Computed values

With r2SCAN, we obtain for the (11-20) surface of YAlO3 [R-3c] (7.9 Å film) an ionization potential of 6.72 eV. Calculations on the (010) surface plane of In3Al2GaP3As3 [Cm] (18.4 Å thick) with LDA yield an ionization potential of 5.29 eV.